First-principles data

V3NiN in Pm-3m by MACE-MPA-0 (machine-learned potential) → V/N 11.6 Å3/atom
krypton (Kr) in Fm-3m, no. 225 by B3PW91 → theoretical direct gap Eg,dir 9.217 eV [experimental value: Kr (solid, Fm-3m): band gap = 11.61 eV]
MnAg2GeSe4 in I-42m, no. 121 by DFT-PBEsol → D(E) averaged from about 0.2 eV below to about 0.2 eV above EF 0.157 states/eV per atom, spin polarization ratio near the Fermi energy 33.67 %, isotropic shear modulus μ (Hill approximation) 13.99 GPa, Hill-averaged Young's modulus 38.79 GPa, C11 65.81 GPa, C12 51.60 GPa
Zn2CdSeTe2 in P3m1, no. 156, +1.5% [11-20] uniaxial strain, lateral dimensions fixed by WC → theoretical direct gap Eg,dir 0.221 eV
HfZrS2Te2, sheet, +1% uniaxial strain in its plane, at right angles to a shortest lattice vector by DFT-r2SCAN (remark: doubtful) → work function Φ 5.05 eV
MnSn2Te2F2 in P-4m2, no. 115 by DFT-r2SCAN → V/N 23.5 Å3/atom
ordered In0.25Ga0.75P0.25Sb0.75 in P3m1, no. 156 by r2SCAN-L → reflectance R at λ = 589 nm 40.74 %, refractive index at 589 nm 4.369, extinction coefficient at 589 nm 0.815, refractive index at 193 nm 0.826, extinction coefficient at 193 nm 2.290
Sc3Ga3WO12 in R3, on the lattice of Sc3In3WO12 by DFT-HSE06 → theoretical direct gap Eg,dir 4.785 eV
Zr2HfSe3Te2S in Cm, no. 8 by r2SCAN+D3(BJ) → V/N 27.5 Å3/atom
Sn2As2Te5 in P3m1, no. 156, ordered P3m1 structure with 21% unlike-atom pairs by rev-vdW-DF2 → D(E) averaged from about 0.4 eV below to about 0.4 eV above EF 0.212 states/eV per atom, E_rel (reference: P-3m1 ordering, 29% unlike pairs) 2.999 meV/atom
WIr in Cmmm, +3% shear strain between [001] and [100] by MGGAC → D(E) averaged from about 0.2 eV below to about 0.2 eV above EF 0.711 states/eV per atom, Fermi velocity averaged over the Fermi surface 4.029 10⁵ m/s
Co3PtCu4 in P2/m by MACE-MPA-0 (machine-learned potential) → V/N 12.2 Å3/atom